First-principles data

compound; space group; functional; remark; formation energy [eV per atom]
Al2Ga2N3P; Pm; SevenNet-l3i5 (machine-learned potential); -; -0.63
hexagonal YbPdPb; #189; HSE06; doubtful: it includes the strain energy of another functional's geometry; -0.73
orthorhombic ZrSSe; #62; HSE06; doubtful: it includes the strain energy of another functional's geometry; -1.54
tetragonal Ga3B4P7; #119; PET-OMat-S (machine-learned potential); -; -0.21
monoclinic TaTi2Si3; #10; HSE06; doubtful: it includes the strain energy of another functional's geometry; -0.48
rhombohedral Ta6TiC7; #166; r²SCAN-L; doubtful: it includes the strain energy of another functional's geometry; -0.74
tetragonal Zr3TiAu4In8; #139; vdW-DF2; doubtful: it includes the strain energy of another functional's geometry; -0.04
monoclinic PdPtNi3GeSi3; #6; PET-OMat-S (machine-learned potential); -; -0.39
rhombohedral MgZnIn4O8; #160; r²SCAN+D4; doubtful: it includes the strain energy of another functional's geometry; -2.02
monoclinic InGa4Al; #12; WC; doubtful: it includes the strain energy of another functional's geometry; 0.05
Ag2CdGeS4; I-4; LDA; doubtful: it includes the strain energy of another functional's geometry; -0.37
trigonal Ca2CdI6; #162; r²SCAN+rVV10; -; -1.73
tetragonal Ca4GeS5; #79; r²SCAN; -; -1.99
trigonal Ta4W5; #164; PBEsol; -; -0.11
tetragonal BaRhPtIn2; #129; r²SCAN; -; -0.68
cubic HfPdAgAl; #216; PET-OMAD-S (machine-learned potential); -; -0.49
monoclinic tribarium tungstate; #14; HSE06; -; -2.71
cubic AgAu3Sn4Sb4; #215; HSE06; -; 0.05
tetragonal Au3Ag; #139; PET-MAD-S 1.6 (machine-learned potential); -; -0.03
monoclinic Cd2Zn2Se3Te; #6; PBEsol; -; -0.54
orthorhombic CsRb4Br5; #71; HSE06; -; -1.94
MnCo2Ga3; P4/mmm; PBEsol; -; -0.26
tetragonal MgSc2Sn2; #127; HSE06; doubtful: it includes the strain energy of another functional's geometry; -0.56
orthorhombic RbZnAuTe2; #67; MACE-MPA-0 (machine-learned potential); -; -0.59